low-density non-crystalline InGaZnO<sub>4</sub> (mass density 4.75 g/cm³), O atom (of a hydroxyl; neighbours Zn at 2.03 Å (which has 4 O), Zn at 2.09 Å (4 O), In at 2.15 Å (5 O); H at 0.980 Å; 0.98 Å from the defect) at interstitial H (charge +1; as a hydroxyl; nearest metals Zn at 2.4 Å, In at 2.5 Å, Zn at 2.8 Å, Zn at 2.9 Å and Ga at 3.2 Å); HSE06 on r2SCAN geometries (remark: such values missed their lab check; a learned potential made the glass; includes a lasting rearrangement of the glass); ¹⁷O QCC (C_Q): -5.21 MHz; electric-field-gradient (EFG) asymmetry η: 0.82